vdW-DF3-opt1 run on Cd3HgS4 (space group Amm2) (remark: doubtful: it includes the strain energy of another functional's geometry) finished: E_form = -0.59 eV per atom
DFT-PBEsol run on HfTiBi (space group Pnma), neutral Bi-on-Hf antisite, 24-atom cell finished: electronic density of states near the Fermi level (within about 0.4 eV) = 0.826 states/eV per atom
PBEsol+DMFT run on Ba2TiMnSe6 (space group P-3m1) (remark: not the ground state) finished: largest persistent d-electron local moment in the paramagnet = 2.973 μB, largest instantaneous d-shell moment m_inst = 3.239 μB
DFT-r2SCAN run on Hf₃Ti₂In, (010)-oriented slab, about 13 Å thick ({110} on the underlying tetragonal axes) finished: electronic density of states near the Fermi level (within about 0.2 eV) = 1.490 states/eV per atom